Calculated properties

We ran r²SCAN on a neutral He interstitial in monoclinic Na₃InP₂O₈ (space group C2/m) (42-atom cell) and found that its calculated max. energy gap near E_F is 4.389 eV and its calculated highest occupied to lowest unoccupied eigenvalue gap is 4.389 eV.